First-principles data

[r²SCAN+rVV10] RhPt2 (Immm): N(E) within ~0.2 eV of E_F = 1.796 states/eV per atom, Fermi-surface average of v_F = 3.750 10⁵ m/s
[HSE06+D3(BJ)] monoclinic W5S6Se4 (Cm, #8): theoretical electronic band gap = 1.54 eV
[r2SCAN meta-GGA] tetragonal RbNaH2Cl4 (I422, #97): electron effective mass m* = 0.45 mₑ
[r²SCAN-L] trigonal Hf2Ti2O (P-3m1, #164): mean atomic volume = 16.4 Å3/atom
[HSE06 hybrid DFT] tetragonal MoIr3Al2 (P4/mmm, #123): mean atomic volume = 13.7 Å3/atom
[DFT (PBEsol)] orthorhombic TaW5 (Cmmm, #65): bulk modulus = 304 GPa
[PET-OMat-S (machine-learned potential)] tetragonal NbAg3 (P4/nmm, #129): frequency of the lowest Γ-point optical mode (negative values denote imaginary frequencies) = 59.94 cm⁻¹
[G0W0+BSE] monoclinic Li2SrI4 (C2/m, #12), on the lattice of Li2CaI4: binding energy E_b of the lowest-energy direct exciton = 0.935 eV, optical gap (lowest bright exciton) = 5.545 eV, n_BSE(589 nm) = 1.886
[HSE06 hybrid DFT] hexagonal HfSe (P63/mmc, #194): frequency of the lowest Γ-point optical mode (negative values denote imaginary frequencies) = 116.0 cm⁻¹
[r2SCAN meta-GGA] V7W (I4/mmm) (remark: without LO-TO splitting): highest optical phonon frequency at Γ = 280 cm⁻¹
[HSE12s+SOC] trigonal ZrTaSnS6 (P3m1, #156), on the lattice of ZrTaSnSe6: N(E) within ~0.2 eV of E_F = 0.257 states/eV per atom
[r2SCAN meta-GGA] monoclinic Cu2MgIn2Se5 (Cm, #8): calculated density = 5.166 g cm⁻³, average nearest-neighbor distance ⟨d_NN⟩ = 2.470 Å, lattice constant a = 21.50 Å, cell parameter along the b axis = 4.149 Å, c-axis lattice parameter = 5.805 Å, cell angle beta (conventional cell) = 105.6 deg